Computed values

clean surface of InGaZnO4 in the amorphous phase, B atom (bonded to 3 Cl, and to O of the surface) of intact adsorbed BCl3, surface concentration Γ = 0.86 nm⁻² | PBEsol ΔSCF on r²SCAN+rVV10 geometries (remark: not checked against measurements; one small patch, and a learned potential made the glass; partly dissociated, with a bond stretched by over 18%; at best metastable, as a reacted form is lower) | shift in B 1s core ionisation energy relative to boron attached to 3 Cl in BCl3 gas -1.11 eV
α-quartz SiO2 (space group P3221), C on Si's site next to Ga on Si's site, charge -1, C1 symmetry, local vibrational mode: the highest of 5, mainly a stretch of O-C | DFT-r2SCAN (remark: its lab check passed, but had no case like this; may lie within the host's longitudinal optical band) | harmonic wavenumber ν̃ 1239 cm-1